First-principles data

[DFT (PBEsol)] Rh3Te4 in C2/m, (001) surface, 17.8 Å film: surface energy = 1.19 J/m²
[DFT (PBEsol)] Ga3PAsSb in P3m1, (11-20)-oriented surface, 4.1 Å slab: surface energy = 0.49 J/m²
[DFT (PBEsol)] Ga4AlAs5 in I-4, (1 0 0)-oriented surface, 9.1 Å slab (remark: doubtful: it includes the strain energy of another functional's geometry): surface energy = 0.98 J/m²
[PBE+D3(BJ)] MgCd3O4 in Amm2, (0 1 0)-oriented surface, 8.7 Å slab (remark: doubtful: it includes the strain energy of another functional's geometry): surface energy = 2.11 J/m²
[MACE-MPA-0+D3(BJ) (machine-learned potential)] YScAl2N4 in R-3m, (11-20) surface, 4.7 Å film: surface energy = 2.77 J/m²
[r2SCAN+D3(BJ)-ATM] Ti3MoSi2C6 in C2, (1 0 0)-oriented surface, 14.5 Å slab: surface energy = 1.71 J/m²
[DFT (PBEsol)] In3PAsSb in P3m1, (11-20)-oriented surface, 6.5 Å slab: surface energy = 0.52 J/m²
[DFT (PBEsol)] NiSi2 in Fm-3m, (1 1 0)-oriented surface, 11.4 Å slab: surface energy = 1.33 J/m²
[PET-OMAD-S (machine-learned potential)] In3PAs2 in P3m1, (11-20)-oriented surface, 8.5 Å slab: surface energy = 0.56 J/m²
[DFT (PBEsol)] ilmenite CdSnO3, (11-20)-oriented surface, 5.5 Å slab: surface energy = 1.09 J/m²
[rev-vdW-DF2] NbAs in I41md, (1 0 0)-oriented surface, 3.4 Å slab (remark: doubtful: it includes the strain energy of another functional's geometry): surface energy = 1.95 J/m²
[DFT (PBE)] tetragonal WSi2, (0 0 1)-oriented surface, 15.7 Å slab (remark: doubtful: it includes the strain energy of another functional's geometry): surface energy = 2.52 J/m²
[PET-MAD-S 1.6+D3(BJ) (machine-learned potential)] ZB GaAs, (1 1 0)-oriented surface, 16.0 Å slab: surface energy = 0.83 J/m²; vs experiment: surface energy = 0.76 J/m² (single crystal, (110) face, double cantilever beam)
[DFT (PBE)] InGaNSb in R3m, (11-20)-oriented surface, 7.7 Å slab (remark: doubtful: it includes the strain energy of another functional's geometry): surface energy = 0.20 J/m²
[DFT (PBE)] rutile (TiO2), (0 0 1)-oriented surface, 4.4 Å slab (remark: doubtful: it includes the strain energy of another functional's geometry): surface energy = 1.86 J/m²; vs experiment: TiO2 (rutile, P42/mnm): mean surface energy = 2.2 J/m² (anhydrous surface)
[MACE-MPA-0 (machine-learned potential)] rock-salt TaC, (1 1 0)-oriented surface, 6.3 Å slab: surface energy = 2.73 J/m²; vs experiment: TaC (phase not stated): mean surface energy = 1.29 J/m² (1373 K)
[PET-OMat-S (machine-learned potential)] CuInSe2 in R3m, (11-20)-oriented surface, 6.1 Å slab: surface energy = 0.30 J/m²
[PET-OMat-S (machine-learned potential)] AgCrTe2 in P-3m1, (11-20)-oriented surface, 4.2 Å slab: surface energy = 0.20 J/m²
[DFT (PBE)] In2GaPAs2 in P3m1, (11-20)-oriented surface, 8.4 Å slab: surface energy = 0.41 J/m²
[DFT (PBEsol)] GaBO2S in Ima2, (0 1 0)-oriented surface, 13.5 Å slab: surface energy = 0.47 J/m²
[SCAN] HfTiO4 in I41md, (1 1 0)-oriented surface, 9.4 Å slab (remark: doubtful: it includes the strain energy of another functional's geometry): surface energy = 1.18 J/m²
[DFT-LDA] In2SeS in Pmn21, (1 0 0)-oriented surface, 8.1 Å slab (remark: doubtful: it includes the strain energy of another functional's geometry): surface energy = 0.40 J/m²
[DFT (PBEsol)] TiVGe2Si2 in F222, (1 1 0)-oriented surface, 8.4 Å slab (remark: doubtful: it includes the strain energy of another functional's geometry): surface energy = 2.20 J/m²
[LDA (VWN)] Fe2RhCo in Cmcm, (001) surface, 8.3 Å film (remark: doubtful: it includes the strain energy of another functional's geometry): surface energy = 2.58 J/m²
[DFT (PBE)] WGeSi in Cmcm, (0 0 1)-oriented surface, 4.6 Å slab: surface energy = 1.78 J/m²
[DFT-LDA] SnSi5C6 in P31m, (10-10)-oriented surface, 9.5 Å slab: surface energy = 2.83 J/m²
[DFT (PBE)] pyrite-type PdSb2, (0 0 1)-oriented surface, 12.9 Å slab (remark: doubtful: it includes the strain energy of another functional's geometry): surface energy = 0.59 J/m²
[DFT (r2SCAN)] ZrTi4N5 in Immm, (0 0 1)-oriented surface, 15.2 Å slab: surface energy = 2.87 J/m²
[DFT (r2SCAN)] Ta2TiC3 in Immm, (0 0 1)-oriented surface, 14.1 Å slab (remark: doubtful: it includes the strain energy of another functional's geometry): surface energy = 3.83 J/m²
[DFT (r2SCAN)] ZrTi2N3 in C2/m, (100) surface, 6.5 Å film: surface energy = 1.28 J/m²
[DFT (PBE)] β-Ga2O3 in C2/m, (100) surface, 18.2 Å film: surface energy = 0.47 J/m²
[vdW-DF] Al2NP in R3m, (11-20)-oriented surface, 5.2 Å slab (remark: doubtful: it includes the strain energy of another functional's geometry): surface energy = 0.88 J/m²